Computed values

Compound	Case	Method	Remark	Result
silver adatom on rhenium (0001)	-	r²SCAN+rVV10	-	distance to the nearest Re atom (at its lowest site) 2.77 Å; height above the clean surface's outermost atom (at its lowest site) 2.27 Å; Bader charge (at its lowest site) -0.02 e; magnitude of its Hirshfeld spin moment (at its lowest site) 0.00 μB; energy in the hcp hollow less that in the fcc hollow -0.068 eV
amorphous In-Ga-Zn oxide (In:Ga:Zn = 2:3:1)	12 Zn atoms, defect-free, quenched sample 4	LAK on r²SCAN geometries	such values missed their lab check; a learned potential made the glass	mean size of the quadrupole coupling C_Q of ⁶⁷Zn (over all) 21.5 MHz; mean size of the quadrupole coupling C_Q of ⁶⁷Zn (over the 9 bonded to 4 O) 22.0 MHz; mean size of the quadrupole coupling C_Q of ⁶⁷Zn (over the 3 bonded to 5 O) 19.9 MHz